{"compound": "fluorite-type NbH2", "method": "r²SCAN", "ΔH_f [eV/atom]": -0.27}
{"compound": "NiBe2Al4 intermetallic", "space_group": "Cmcm", "method": "r²SCAN", "ΔH_f [eV/atom]": -0.14}
{"compound": "ScZrTc4 intermetallic", "space_group": "P6_3mc", "method": "r²SCAN", "ΔH_f [eV/atom]": -0.35}
{"compound": "Sm5Ir3", "space_group": "P4/ncc", "method": "r²SCAN", "ΔH_f [eV/atom]": -0.78}